Eu2CN2Cl2 (C2/m, #12), (100) surface, film 9.4 angstroms in thickness; PET-OMat-S (machine-learned potential); surface energy 0.6 J/m2
UNiSb2 (P4/nmm, #129), (101) surface, film 7.7 angstroms in thickness; DFT (r2SCAN) (remark: doubtful: it includes the strain energy of another functional's geometry); surface energy 0.9 J/m2
Au3Ag2In4 (P3m1, #156), (11-20) surface, film 9.0 angstroms in thickness; r2SCAN+D3(BJ) (remark: doubtful: it includes the strain energy of another functional's geometry); surface energy 0.9 J/m2
CaRhN (P4/mmm, #123), (110) surface, film 12.6 angstroms in thickness; BLYP (remark: doubtful: it includes the strain energy of another functional's geometry); surface energy 0.6 J/m2
BaAg4As2 (P42/mnm, #136), (001) surface, film 10.7 angstroms in thickness; hybrid DFT (HSE06) (remark: doubtful: it includes the strain energy of another functional's geometry); surface energy 0.7 J/m2
VMoMnFeAl (R3m, #160), (11-20) surface, film 4.1 angstroms in thickness; HISS (remark: doubtful: it includes the strain energy of another functional's geometry); surface energy 3.1 J/m2
Sc3Ru2Co (Cmmm, #65), (010) surface, film 13.3 angstroms in thickness; hybrid DFT (HSE06) (remark: doubtful: it includes the strain energy of another functional's geometry); surface energy 2.1 J/m2
BeZnS2 (Pmn21, #31), (010) surface, film 14.5 angstroms in thickness; DFT (r2SCAN); surface energy 0.6 J/m2